DFT results

HSE06 gives TiZrHf2O8 (P2/m) (+1% [001] uniaxial strain) a calculated band gap of 3.90 eV. PBE predicts that CsK2ScV2O8 (P-3m1) (-3% uniaxial strain along [11-20]) has a mean transverse strain of 0.882 %. rSCAN gives YLiSi (P-62m) (-3.6% biaxial strain in the (0001) plane) (remark: doubtful) a density of states within about 0.2 eV of the Fermi level of 0.088 states/eV per atom. PBE predicts that trigonal Te (+2% (0001) biaxial strain) has a strain normal to the (0001) plane of -1.210 %. rigid-ion Morse (force field) predicts that Al2MnO4 spinel (-2.4% (001) biaxial strain) has a volume of 9.6 Å³/atom. PW91 predicts that AlHf4N3 (P63/mmc) has a calculated band gap of 0.00 eV. MEAM (force field) predicts that CoFeMn2 (Pmm2) (+2% [001] uniaxial strain) has an energy relative to the unstrained cell of 2.016 meV/atom and a uniaxial stress, positive in tension of 2.742 GPa. PBEsol gives Ag2TeO3 (C2/m) (-2% [100] uniaxial strain) an energy relative to the unstrained cell of 0.671 meV/atom and a uniaxial stress, positive in tension of -0.547 GPa. PBE gives CuPt-ordered AlGaAs2 (R3m) (at 1.5 gigapascals) a calculated band gap of 0.81 eV. PBEsol gives Ti2SrBaO6 (Pm) a volume of 12.3 Å³/atom. SCAN gives NbRuBa2O6 (P4/mmm) (at 1.5 gigapascals) a density of states within about 0.2 eV of the Fermi level of 0.271 states/eV per atom, a spin polarisation near the Fermi level of 7.90 % and a largest spin moment on one atom of 0.106 μB. HSE06 gives SiS2 (P42/nmc) a calculated band gap of 2.59 eV.